Computed values

crystal	space group	case	functional	1D u$_{rms}$(Ni) at 298 K (r2SCAN) [Å]
Be$_3$NiCo	I4mm	element: Ni	r²SCAN, harmonic	0.06